DFT results

[r2SCAN+rVV10] a free-standing (001) film of 6 cation layers cut from polar orthorhombic (Pca21) Hf0.5Zr0.5O2, polar axis c, Hf and Zr in alternate planes, 1×2 cell, with 2 × (OH⁻ added on the positive face and H⁺ added on the negative face), doped with 1 Ta for Hf and 1 N for O per 53 Å² cell, dopants in the outermost cation layer at the polarization's negative face (remark: not checked against measurements): incorporation energy of Ta from monoclinic TaON, with monoclinic HfO2 as by-product = -0.611 eV per Ta